Computed values

formula, system, method, remark, stable charge state q at EF = EV (amorphous Al2O3) [e], q at EF = E_CBM of amorphous Al2O3 [e]
oxygen vacancy near the a-Al2O3/a-SiO2 interface, "4.5 Å into the amorphous SiO2 from interface 2, at a site bonded to 2 Si", HISS, one site in one model; shallow levels aren't counted, 2, 0.00